First-principles data

At the r²SCAN+U level, Ni2ZrO5 in Pbam shows a magnetic moment of 0.00 Bohr magnetons per atom.